α-cristobalite SiO2(101) with 4.9 single silanols per nm², O atom (in C3H9O4Si; bonded to 2 O) of the adsorbed product of the step O-SiMe2(OMe)* + O3 → O-SiMe(OMe)(OOOMe)* (earlier: SiMe2(OMe)2 binds at O-H and loses OMe as MeOH), coverage 0.61 per nm²
functional: PBEsol ΔSCF on r²SCAN+rVV10 geometries
remark: its lab check passed, but had no case like this; the product may have lower forms; less sure, as electrons probably drifted into a level that the hole pulls down
O 1s BE (vs. E_vac of the adsorbate-free surface, one-point calibration to experiment): 540.88 eV
ΔEB(O 1s) relative to the substrate line: 2.94 eV

Ta-for-Ti substitution at one site 2.2 Å below the TiN(100) surface
functional: rev-vdW-DF2
remark: this method missed its lab check on pure metals
substitution energy E_sub (Ta on the Ti site, elemental solid reference states): 1.66 eV

AlI3_ads + CuCl_ads → AlClI3_ads + Cu_ads on mixed Al/Cu-terminated θ-CuAl2(101)
functional: harmonic transition-state theory on RPBE//rev-vdW-DF2
remark: the path's real top is probably higher; only an estimate, as no saddle converged; further bonds break past the saddle
log10 of the forward reaction rate per site in s⁻¹ at unit coverages and 200 °C: 5.4
log10 of the forward reaction rate per site in s⁻¹ at unit coverages and 300 °C: 6.5
log10 of the forward reaction rate per site in s⁻¹ at unit coverages and 400 °C: 7.3
log10(k_rev/s⁻¹) at 300 °C, per site at unit coverages: 10.6

beta-Ga2O3 (space group C2/m), Fe on Ga's site next to interstitial Li, in its lowest form at each charge
functional: HSE06
remark: the pair may not be bound; the supercell may bias an open shell's anisotropy; not checked against measurements
ε(+2/+1) − E_VBM at ΔV/V = -1.5% (hydrostatic): 0.359 eV
ε(+2/+1) − E_VBM at ΔV/V = +1.5% (hydrostatic): 0.288 eV
Fermi level above EV at which the stable charge state changes between +2 and +1, with -2% biaxial strain in the (001) plane: 0.425 eV
Fermi level above EV at which the stable charge state changes between +2 and +1, with +2% biaxial strain in the (001) plane: 0.143 eV
ε(+2/+1) − E_VBM under [100] uniaxial stress at -1% strain: 0.365 eV
ε(+2/+1) − E_VBM under [100] uniaxial stress at +1% strain: 0.284 eV

Ni(CO)4 adsorbed on Ni-terminated δ-Ni2Si(100) (axes b < a < c) precovered with 5.7 CH3 per nm², 1.05 nm² cell
functional: rev-vdW-DF2
remark: a rough estimate, and no saddle; the path's top lies elsewhere
energy for the molecule to squeeze through the adlayer, with the gas-phase molecule as zero: 0.35 eV

loss of one Br atom from adsorbed MoBr3 to the surface, forming MoBr2* and Br*, on Si-terminated Mo5Si3(110)
functional: harmonic transition-state theory on rev-vdW-DF2
remark: this method missed its lab check on barriers
200 °C forward rate constant, log10(k/s⁻¹): 7.3
300 °C forward rate constant, log10(k/s⁻¹): 8.1
400 °C forward rate constant, log10(k/s⁻¹): 8.7
log10(k_rev/s⁻¹) at 300 °C, per site at unit coverages: 5.4

an extra Cl atom in amorphous Ir45Ta55, in one cell, at the most stable site, with nearby atoms Ta 2.41, Ta 2.43, Ta 2.44, Ta 2.55, Ta 2.67 Å away, without zero-point energy
functional: r2SCAN
remark: not checked against measurements; a site's energy may be too low, if the glass itself settled; a most stable site has a host atom moved to another place, and a lower one may have been missed; a learned potential made the glass
solution energy per atom at the most stable site relative to Cl2 gas: 0.82 eV

BN (space group F-43m), interstitial C, charge -1, 1 unpaired electron, no free-carrier scattering, 1e20 defects/cm³
functional: HSE06 (partly with r²SCAN force constants) + T-matrix and Boltzmann transport
remark: the same calculation in r2SCAN missed its lab check on dopants that give free carriers; the defect's scattering is probably a little low; leaves out scattering by the defect's spin or reorientation; from a small supercell, whose images affect the defect strongly
κL (300 K, boundary MFP 20 nm): 56.5 W/m-K
κL (300 K, boundary MFP 100 nm): 135 W/m-K
κL (300 K, boundary MFP 1000 nm): 245 W/m-K

a free-standing (010) film of 6 cation layers cut from polar orthorhombic (Pca21) Hf0.5Zr0.5O2, polar axis c, Hf and Zr in alternate planes, 2×1 cell, bare, doped with 2 N for O and 1 O vacancy per 53 Å² cell, dopants in the middle layers
functional: r²SCAN+rVV10
remark: not checked against measurements; the doped film is only metastable; includes a rearrangement of a face
solution energy with NH3 consumed and H2O released: 2.836 eV per N
absolute change in vacuum-level offset upon doping: 0.01 eV

tetragonal (P42/nmc) ZrO2 with Al on 12.5% of the cation sites and compensating vacancies on 3.12% of the O sites, clamped to the polar phase's (001) plane at +2% biaxial strain, in its own lowest orientation, one quasi-random Zr28Al4O62 cell
functional: PBEsol
remark: the same calculation in r2SCAN+rVV10 missed its lab check; the tetragonal cell is distorted, and is tetragonal only on average
excess energy over the monoclinic thin film: 42.3 meV per formula unit

Co_5 cluster on the clean m-ZrO2(-111) surface, most stable cluster geometry obtained, surface reaction not included
functional: PBEsol
remark: the same calculation in r2SCAN+rVV10 missed its lab check
E_form per atom (vs. bulk metal): 1.89 eV
binding energy per atom relative to free atoms (positive = bound): 3.93 eV
energy required to break up into separate 3- and 2-atom clusters on the surface: 2.56 eV

gaseous IrCp2, name: bis(cyclopentadienyl)iridium
functional: G0W0@ωB97X-D3(BJ)//ωB97X-D3(BJ)
remark: not checked against measurements
binding energy of occupied level 7 counted down from the HOMO, degenerate levels counted once: 8.7 eV
binding energy of occupied level 8 counted down from the HOMO, degenerate levels counted once: 8.9 eV
binding energy of occupied level 9 counted down from the HOMO, degenerate levels counted once: 9.9 eV
binding energy of occupied level 10 counted down from the HOMO, degenerate levels counted once: 10.5 eV
binding energy of occupied level 11 counted down from the HOMO, degenerate levels counted once: 10.7 eV
binding energy of occupied level 12 counted down from the HOMO, degenerate levels counted once: 12.4 eV